DFT results

r2SCAN run on BaPdSi(111) surface [#198], terminated by Ba over Si finished: work function = 3.1 eV